DFT results

formula & space group & case & theory & remark & isotropic ²⁹Si hyperfine coupling a [MHz] & axial ²⁹Si hyperfine coupling b (A∥ = a + 2b) [MHz] \\
\hline
diamond cubic elemental silicon & Fd-3m & C-vacancy complex, charge +1, spin 1/2, about C3v symmetry, nucleus: Si with 4 Si at 2.35 to 2.36 Å, 6.16 Å from the atom with the most spin, mean of 3 alike & HSE06 & sensitive to the k-mesh; the isotropic part lacks core polarization & -2.65 & -1.10 \\
4H-SiC & P63mc & vacancy of Si, 4H polytype, charge -1, spin 3/2, on the hexagonal site of Si, about C3v symmetry, nucleus: Si with 4 C at 1.89 Å, 4.66 Å from the atom with the most spin, mean of 3 alike & PBEsol on HSE06 geometries & the isotropic part lacks core polarization & -1.43 & -0.30 \\